Computed values

SevenNet-l3i5 (machine-learned potential) run on wurtzite GaN in P6_3mc, S at the N position, sublattice concentration 1/18 finished: substitution energy = 1.18 eV
SevenNet-l3i5 (machine-learned potential) run on alpha-Ge, substitutional Sb, sublattice concentration 1/32 finished: substitution energy = 0.30 eV
AM05 run on Na3As-type Rb3Sb, Ge at the Sb position, sublattice concentration 1/6 (remark: doubtful: it includes the strain energy of another functional's geometry) finished: substitution energy = 2.21 eV
AM05 run on B20 CoGe in P2_13, In at the Ge position, sublattice concentration 1/16 (remark: doubtful: it includes the strain energy of another functional's geometry) finished: substitution energy = 1.23 eV